Simulation summary

Calculations on the (010) surface of LiAg3Au3 [Cmmm] with the study of adsorption in HSE06+D4 (starting from r2SCAN's structures) yield an adsorption energy of HCOO by HSE06+D4 of -1.11 eV.